## tetragonal CsRbPb2Br6 [#123]
PET-OMat-S+D3(BJ) (machine-learned potential) results
cell volume per atom: 41.4 A^3/atom

## orthorhombic HfSn2SiO8 [#47], +1% (001) biaxial strain
PBEsol results
cell volume per atom: 11.4 A^3/atom